We ran RPBE at r²SCAN's lattice on the H_i–V_Te center in ZnTe [F-43m] (+1 charge state, C_2v configuration) and found that its mean H–Zn distance over 2 neighbors of the defect H atom in a 64-site cell with one k-point is 1.789 Å.